Calculated properties

Q: What does LDA give for TaW2N3 (space group R32) (on the lattice of TaV2N3)?
A: The density of states N(E) averaged over approximately E_F ± 0.2 eV is 0.394 states/eV per atom.

Task: estimate the BEEF-vdW result for IrCo4Ni2 (space group R3m).
Answer: density of states N(E) averaged over approximately E_F ± 0.2 eV 1.170 states/eV per atom, degree of spin polarisation around E_F -50.72 % and largest local spin magnetic moment μ_spin 1.733 μB

Q: What does PBEsol give for Fe2Mn2Pd3 (space group R3m) (remark: not the ground state)?
A: The density of states N(E) averaged over approximately E_F ± 0.2 eV is 0.804 states/eV per atom, the degree of spin polarisation around E_F is -3.61 % and the largest local spin magnetic moment μ_spin is 3.368 μB.

Q: What does LDA give for TaRuCoGa (space group F-43m) (+2% biaxial strain in the (111) plane, other dimensions held)?
A: The density of states N(E) averaged over approximately E_F ± 0.2 eV is 0.671 states/eV per atom, the Fermi velocity averaged over the Fermi surface is 2.542 10⁵ m/s, the degree of spin polarisation around E_F is 28.90 %, the largest local spin magnetic moment μ_spin is 0.663 μB, the magneto-crystalline anisotropy energy per atom (positive values indicate an easy axis) is 0.006 meV atom⁻¹ and the K_u is 0.074 MJ/m³.